In2AlGa3As4Sb2 (P1, triclinic) / r²SCAN+rVV10 / formation energy: -0.34 eV per atom
LiAgHgSnS3Te (P1, triclinic) / DFT-LDA (remark: doubtful: it includes the strain energy of another functional's geometry) / formation energy: -0.49 eV per atom